Simulation summary

rSCAN gives Pt₃Ga₂ (P3̄m1) an electronic DOS in a window of about ±0.2 eV centered on the Fermi energy of 0.413 states/eV per atom.
DFT-PBEsol gives Ti₂Al₃InN₆ (P1) an optical absorption threshold at 10 per micron of 0.481 eV, a reflectivity R(λ = 589 nm) of 17.33 %, a RI at 589 nm of 2.237, an extinction coefficient at 589 nm of 0.588, a RI at 193 nm of 1.665 and an extinction coefficient at 193 nm of 1.783.
HSE06+D3(BJ) gives MnO₄ (P2/m) (magnetic moments reversed on every other (010) plane) a highest spin moment of any atom of 2.737 μ_B.
GW (G₀W₀@r²SCAN) gives tetragonal calcium titanate (uniaxial strain ε = +2.4% along [100]) a calculated min. direct gap of 3.910 eV. In the lab, unstrained CaTiO3 (orthorhombic perovskite, Pnma) shows a smallest direct gap of 3.5 eV (Gamma-Gamma, approximate).
vdW-DF2 gives iron(II) sulfide (P6₃/mmc) (remark: doubtful) an average vF of 2.091 10⁵ m/s.
DFT-PBEsol predicts that UFe₂Si₂ (I4/mmm) (biaxial ε∥ = +1.5%, (001) plane) has an electronic DOS in a window of about ±0.2 eV centered on the Fermi energy of 0.844 states/eV per atom, a degree of spin polarisation around EF of 2.57 %, a highest spin moment of any atom of 0.636 μ_B, a total energy per atom referenced to zero strain of 7.766 meV per atom and a direction-averaged in-plane stress σip (positive for tension) of 5.765 GPa.
DFT-PBEsol gives Sc₃BiO (Pm3̄m) a ΔHf of -1.5 eV/atom.
HSE06+D3(BJ) predicts that Hf₂STe₃ (C2/m) (biaxial ε∥ = +3%, (100) plane) has a calculated electronic band gap of 0.5 eV.